Computed values

## MgTi4N5 (I4/m), wavelength: 633, thickness: 10
r2SCAN results
contrast of the reflectance between polarisations at 633 nm: 16 points

## Ca₂VO₄ (I4/mmm)
r2SCAN results
contrast of the reflectance between polarisations at 633 nm: 8 points
mean ε2 of the transitions between bands from 800 to 2500 nm: 0.1
mean absorption of a small sphere in water from 700 to 1350 nm: 13.8 μm² per μm³
mean absorption of a small sphere in water from 400 to 700 nm: 3.5 μm² per μm³

## Ta₃VO₈ (Cm)
r2SCAN results
contrast of the reflectance between polarisations at 633 nm: 20 points
mean ε2 of the transitions between bands from 800 to 2500 nm: 5.4
mean absorption of a small sphere in water from 700 to 1350 nm: 13.9 μm² per μm³
mean absorption of a small sphere in water from 400 to 700 nm: 17.0 μm² per μm³

## Co2FeSi (Fm-3m)
r2SCAN results
contrast of the reflectance between polarisations at 633 nm: 0 points
mean ε2 of the transitions between bands from 800 to 2500 nm: 0.8
mean absorption of a small sphere in water from 700 to 1350 nm: 9.0 μm² per μm³
mean absorption of a small sphere in water from 400 to 700 nm: 12.0 μm² per μm³

## Y₂ZrN₃ (C2/m)
r2SCAN results
contrast of the reflectance between polarisations at 633 nm: 9 points
mean ε2 of the transitions between bands from 800 to 2500 nm: 1.45
mean absorption of a small sphere in water from 700 to 1350 nm: 35.9 μm² per μm³
mean absorption of a small sphere in water from 400 to 700 nm: 9.4 μm² per μm³

## NbS (niobium monosulfide) (P6̄m2)
r2SCAN results
contrast of the reflectance between polarisations at 633 nm: 6 points
mean ε2 of the transitions between bands from 800 to 2500 nm: 22.3
mean absorption of a small sphere in water from 700 to 1350 nm: 9.3 μm² per μm³
mean absorption of a small sphere in water from 400 to 700 nm: 11.7 μm² per μm³

## Sr₃Al₂Ge₂ (Immm)
r2SCAN results
contrast of the reflectance between polarisations at 633 nm: 10 points
mean ε2 of the transitions between bands from 800 to 2500 nm: 7.3
mean absorption of a small sphere in water from 700 to 1350 nm: 3.8 μm² per μm³
mean absorption of a small sphere in water from 400 to 700 nm: 12.0 μm² per μm³

## HfSBr (R3m)
r2SCAN+rVV10 results
contrast of the reflectance between polarisations at 633 nm: 7 points

## Sr2Zn3Ge (Pmm2), wavelength: 633, thickness: 10
r2SCAN results
contrast of the reflectance between polarisations at 633 nm: 45 points

## LaB₂C₂ (P4/mbm)
r2SCAN results
contrast of the reflectance between polarisations at 633 nm: 3 points
mean ε2 of the transitions between bands from 800 to 2500 nm: 4.0
mean absorption of a small sphere in water from 700 to 1350 nm: 19.6 μm² per μm³
mean absorption of a small sphere in water from 400 to 700 nm: 15.8 μm² per μm³

## Ruddlesden-Popper Sr₃Fe₂O₇
r2SCAN results
contrast of the reflectance between polarisations at 633 nm: 11 points
mean ε2 of the transitions between bands from 800 to 2500 nm: 6.0
mean absorption of a small sphere in water from 700 to 1350 nm: 11.5 μm² per μm³
mean absorption of a small sphere in water from 400 to 700 nm: 22.3 μm² per μm³

## Y₄Sb₃Te (Pmmm)
r2SCAN+rVV10 results
contrast of the reflectance between polarisations at 633 nm: 2 points
redness a* less yellowness b*: -2.2

## cubic sodium tungsten bronze (NaWO₃)
r2SCAN results
contrast of the reflectance between polarisations at 633 nm: 0 points
mean ε2 of the transitions between bands from 800 to 2500 nm: 0.8
mean absorption of a small sphere in water from 700 to 1350 nm: 4.6 μm² per μm³
mean absorption of a small sphere in water from 400 to 700 nm: 54.8 μm² per μm³

## SrHf3N4 (P63/mmc), wavelength: 633, thickness: 10
PBEsol results
contrast of the reflectance between polarisations at 633 nm: 14 points
mean absorption of a small sphere in water from 400 to 700 nm: 32.4 μm² per μm³
mean absorption of a small sphere in water from 700 to 1350 nm: 7.4 μm² per μm³
mean ε2 of the transitions between bands from 800 to 2500 nm: 15.8

## GaTa₄Te₄Se₄ (F4̄3m), wavelength: 633, thickness: 10
r2SCAN+rVV10 results
contrast of the reflectance between polarisations at 633 nm: 0 points

## Sc₂ZrN₃ (C2/m)
r2SCAN results
contrast of the reflectance between polarisations at 633 nm: 8 points
mean ε2 of the transitions between bands from 800 to 2500 nm: 0.3
mean absorption of a small sphere in water from 700 to 1350 nm: 33.89 μm² per μm³
mean absorption of a small sphere in water from 400 to 700 nm: 11.1 μm² per μm³